[PBEsol ΔSCF on r2SCAN+rVV10 geometries] bare Ir(111), surface Ir atom (bonded to 9 Ir, and to Br of the adsorbate; level with the adsorbate-free surface's top heavy atom; one of 6 alike) beside reacted Br2 (split into 2 × Br (on Ir)), coverage 0.98 per nm² (remark: other products may be lower): core-level Ir 4f7/2 binding energy (from the Fermi level, calibrated to one measured line) = 60.47 eV, core-level Ir 4f7/2 binding-energy shift (relative to the substrate's own line) = -0.34 eV